First-principles data

We ran LAK on r2SCAN geometries on a Zn atom (neighbours O at 1.87, 1.95 and 2.00 Å; nearest metal In at 3.02 Å; 2.02 Å from the defect) at an O vacancy (charge +1; the missing O was bonded to 2 In, 1 Ga and 1 Zn; nearest metals Ga at 1.7 Å, Zn at 2.0 Å, In at 2.5 Å, In at 2.9 Å and Ga at 3.2 Å) in amorphous InGaZnO4 of low density (5.53 g/cm³) (remark: not checked against measurements; a learned potential made the glass; the isotropic part lacks core polarization; this form is never the stable one in HSE06) and found that its isotropic ⁶⁷Zn hyperfine coupling is 71.1 MHz, its principal ⁶⁷Zn hyperfine value (smallest in size) is 63.2 MHz, its principal ⁶⁷Zn hyperfine value (middle in size) is 66.8 MHz and its principal ⁶⁷Zn hyperfine value (largest in size) is 83.4 MHz.
When a Zn atom (neighbours O at 1.95, 1.95 and 1.98 Å; nearest metal Zn at 2.65 Å; 1.37 Å from the defect) with the most spin in its sphere at an O vacancy (charge +1; the missing O was bonded to 1 Ga and 3 Zn; nearest metals Zn at 1.4 Å, Zn at 2.1 Å, Zn at 2.2 Å, Ga at 2.3 Å and Zn at 3.4 Å) in amorphous Ga-Zn oxide (Ga:Zn = 1:5) is calculated with LAK on r2SCAN geometries (remark: not checked against measurements; a learned potential made the glass; the isotropic part lacks core polarization; this form is never the stable one in HSE06), the isotropic ⁶⁷Zn hyperfine coupling is 313 MHz, the principal ⁶⁷Zn hyperfine value (smallest in size) is 298 MHz, the principal ⁶⁷Zn hyperfine value (middle in size) is 302 MHz and the principal ⁶⁷Zn hyperfine value (largest in size) is 338 MHz.
When a Zn atom (neighbours O at 1.94, 1.98 and 2.05 Å; nearest metal Ga at 2.55 Å; 1.72 Å from the defect) at an O vacancy (charge +1; the missing O was bonded to 1 Ga and 2 Zn; nearest metals Ga at 1.6 Å, Zn at 1.7 Å, Zn at 2.6 Å, Ga at 3.0 Å and Zn at 3.7 Å) in amorphous In-Ga-Zn-O (In:Ga:Zn = 1:3:6) is calculated with DFT-r2SCAN (remark: not checked against measurements; a learned potential made the glass; the isotropic part lacks core polarization; this form is never the stable one in HSE06), the isotropic ⁶⁷Zn hyperfine coupling is 302 MHz, the principal ⁶⁷Zn hyperfine value (smallest in size) is 287 MHz, the principal ⁶⁷Zn hyperfine value (middle in size) is 290 MHz and the principal ⁶⁷Zn hyperfine value (largest in size) is 328 MHz.
When a Zn atom (neighbours O at 1.89, 2.00, 2.01 and 2.02 Å; nearest metal Zn at 2.82 Å; 2.85 Å from the defect) at interstitial H (charge 0; as H on metal; nearest metals Zn at 1.7 Å, Zn at 1.7 Å, Zn at 2.5 Å, Zn at 2.9 Å and Zn at 3.0 Å) in indium zinc oxide (amorphous, 1 In per 5 Zn) is calculated with DFT-r2SCAN (remark: a learned potential made the glass; the structure isn't a minimum in HSE06; the isotropic part lacks core polarization; this form is never the stable one in HSE06), the isotropic ⁶⁷Zn hyperfine coupling is -7.3 MHz, the principal ⁶⁷Zn hyperfine value (smallest in size) is -6.8 MHz, the principal ⁶⁷Zn hyperfine value (middle in size) is -7.2 MHz and the principal ⁶⁷Zn hyperfine value (largest in size) is -8.0 MHz.
When a Zn atom (neighbours O at 1.94, 1.95 and 2.01 Å; nearest metal Zn at 2.90 Å; 3.78 Å from the defect) at an O vacancy holding one H (charge 0; as H on metal; the missing O was bonded to 1 Ga and 3 Zn; nearest metals Zn at 1.7 Å, Zn at 1.9 Å, Zn at 2.3 Å, Ga at 2.7 Å and Zn at 3.3 Å) in amorphous Ga-Zn oxide (Ga:Zn = 1:2) is calculated with HSE06 on r2SCAN geometries (remark: not checked against measurements; a learned potential made the glass; the isotropic part lacks core polarization; this form is never the stable one in HSE06), the isotropic ⁶⁷Zn hyperfine coupling is 120 MHz, the principal ⁶⁷Zn hyperfine value (smallest in size) is 114 MHz, the principal ⁶⁷Zn hyperfine value (middle in size) is 116 MHz and the principal ⁶⁷Zn hyperfine value (largest in size) is 131 MHz.
When a Zn atom (neighbours O at 1.96, 1.97, 1.98 and 2.01 Å; nearest metal Zn at 2.75 Å; 4.77 Å from the defect) at an O vacancy (charge +1; the missing O was bonded to 2 Ga and 2 Zn; nearest metals Ga at 1.8 Å, Ga at 1.8 Å, Zn at 2.3 Å, Zn at 2.4 Å and Zn at 3.5 Å) in gallium zinc oxide (amorphous, 1 Ga per 1 Zn) is calculated with DFT-r2SCAN (remark: not checked against measurements; a learned potential made the glass; the isotropic part lacks core polarization; this form is never the stable one in HSE06), the isotropic ⁶⁷Zn hyperfine coupling is 12.2 MHz, the principal ⁶⁷Zn hyperfine value (smallest in size) is 11.5 MHz, the principal ⁶⁷Zn hyperfine value (middle in size) is 11.8 MHz and the principal ⁶⁷Zn hyperfine value (largest in size) is 13.3 MHz.
We ran DFT-r2SCAN on a Zn atom (neighbours O at 1.91, 1.94, 1.97 and 2.08 Å; nearest metal Zn at 2.92 Å; 3.63 Å from the defect) at interstitial H (charge 0; as H on metal; nearest metals Zn at 1.8 Å, Zn at 1.9 Å, Zn at 2.9 Å, Zn at 2.9 Å and Ga at 3.2 Å) in amorphous In-Ga-Zn oxide (In:Ga:Zn = 1:1:4) (remark: a learned potential made the glass; the isotropic part lacks core polarization; this form is never the stable one in HSE06) and found that its isotropic ⁶⁷Zn hyperfine coupling is -3.0 MHz, its principal ⁶⁷Zn hyperfine value (smallest in size) is -0.3 MHz, its principal ⁶⁷Zn hyperfine value (middle in size) is -3.6 MHz and its principal ⁶⁷Zn hyperfine value (largest in size) is -5.0 MHz.
When a Zn atom (neighbours O at 1.90, 1.91, 1.99 and 2.06 Å; nearest metal Zn at 2.87 Å; 4.37 Å from the defect) at an O vacancy (charge +1; the missing O was bonded to 1 In and 2 Zn; nearest metals Zn at 1.9 Å, In at 2.0 Å, Zn at 2.9 Å, Zn at 3.3 Å and Zn at 3.4 Å) in indium zinc oxide (amorphous, 1 In per 2 Zn) is calculated with HSE06 on r2SCAN geometries (remark: not checked against measurements; a learned potential made the glass; it may ionize in a larger cell; the isotropic part lacks core polarization; this form is never the stable one in HSE06), the isotropic ⁶⁷Zn hyperfine coupling is 13.3 MHz, the principal ⁶⁷Zn hyperfine value (smallest in size) is 12.3 MHz, the principal ⁶⁷Zn hyperfine value (middle in size) is 12.5 MHz and the principal ⁶⁷Zn hyperfine value (largest in size) is 15.2 MHz.